Hf4ZrCo5 (space group P4/mmm), (110) surface, 8.8 Å film by DFT (PBEsol) → surface energy σ 1.81 J/m2
tetragonal YTe2 (space group P4/nmm, no. 129), (100) surface plane, 11.0 Å slab by HSE06 hybrid DFT (remark: doubtful: it includes the strain energy of another functional's geometry) → surface energy σ 0.46 J/m2
tetragonal Hf5RuRh4 (space group P4/mmm, no. 123), (110) surface plane, 4.6 Å slab by r2SCAN meta-GGA → average nearest-neighbor distance 2.611 Å, height difference between the highest and lowest nuclei in the film 2.340 Å, closest atom–atom distance 2.604 Å
monoclinic Zr4Si5Ge3 (space group Cm, no. 8) by r2SCAN meta-GGA → cell volume per atom 17.3 Å³ per atom
monoclinic BaSrTiS4 (space group P2_1/m, no. 11), Y incorporated on the Sr sublattice, substitution level 1/4 by vdW-DF2 → calculated width of the largest electronic gap close to EF 1.938 eV, calculated E_LUMO − E_HOMO 0.039 eV
orthorhombic Ag2SnS2Te (space group Cmc2_1, no. 36) by DFT (PBEsol) → formation energy -0.17 eV/atom
tetragonal Nb6VPt (space group I4/mmm, no. 139), (100) surface plane, 6.8 Å slab by r2SCAN+SOC → electron work function 4.45 eV
tetragonal GeS2 (space group P4_2/nmc, no. 137), Si incorporated on the Ge sublattice, substitution level 1/8 by HSE06+D3(BJ) → calculated width of the largest electronic gap close to EF 2.395 eV, calculated E_LUMO − E_HOMO 2.395 eV [expt.: undoped GeS2 (amorphous): optical gap = 3.07 eV (298 K, Tauc gap)]
rhombohedral Y2PtTe (space group R-3m, no. 166), (11-20) surface plane, 6.1 Å slab by HSE06 hybrid DFT (remark: doubtful: it includes the strain energy of another functional's geometry) → surface energy σ 0.93 J/m2
MoRu3Si2 (space group P4/mmm), (110) surface, 8.1 Å film by PET-OMAD-S (machine-learned potential) → surface energy σ 2.43 J/m2
ScIrSn (space group P-62m), (10-10) surface, 19.5 Å film by BEEF-vdW (remark: doubtful: it includes the strain energy of another functional's geometry) → surface energy σ 1.41 J/m2
tetragonal Ca5Zn4Ga (space group P4/mmm, no. 123), (110) surface plane, 10.2 Å slab by DFT (PBEsol) → electron work function 3.09 eV